{"compound": "gaseous SnCl4(PH3)⁻", "system": "doublet, anion of: tetrachloro(phosphine)tin", "method": "ωB97X-D3(BJ)", "smallest tin–chlorine internuclear separation (central atom to ligand) [Å]": 2.398, "largest Sn–Cl separation between centre and ligand [Å]": 2.508, "Sn–P interatomic distance [Å]": 3.208, "smallest angle subtended at tin by two bonded chlorine atoms [degrees]": 98, "maximum bond angle θ(Cl-Sn-Cl) [degrees]": 152, "smallest Cl–Sn–P bond angle [degrees]": 71}
{"compound": "gaseous SnCl3(NEtMe)⁻", "system": "doublet, anion of: trichloro(ethylmethylamido)tin", "method": "ωB97X-D3(BJ)", "smallest tin–chlorine internuclear separation (central atom to ligand) [Å]": 2.485, "largest Sn–Cl separation between centre and ligand [Å]": 2.498, "Sn–N interatomic distance [Å]": 2.046, "smallest angle subtended at tin by two bonded chlorine atoms [degrees]": 115, "maximum bond angle θ(Cl-Sn-Cl) [degrees]": 123, "angle between the Sn–Cl and Sn–N bonds [degrees]": 96}
{"compound": "gaseous SnCl3Br⁻", "system": "doublet, anion of: bromotrichlorotin", "method": "ωB97X-D3(BJ)", "smallest tin–chlorine internuclear separation (central atom to ligand) [Å]": 2.385, "largest Sn–Cl separation between centre and ligand [Å]": 2.479, "Sn–Br interatomic distance [Å]": 2.669, "smallest Br–Sn–Cl bond angle [degrees]": 101, "largest angle subtended at Sn by Br and Cl [degrees]": 147, "Cl-Sn-Cl bond angle [degrees]": 100}
{"compound": "gaseous SnCl3(NH2)⁻", "system": "doublet, anion of: amidotrichlorotin", "method": "ωB97X-D3(BJ)", "smallest tin–chlorine internuclear separation (central atom to ligand) [Å]": 2.419, "largest Sn–Cl separation between centre and ligand [Å]": 2.506, "Sn–N interatomic distance [Å]": 2.036, "smallest angle subtended at tin by two bonded chlorine atoms [degrees]": 100, "maximum bond angle θ(Cl-Sn-Cl) [degrees]": 158, "smallest Cl–Sn–N bond angle [degrees]": 93}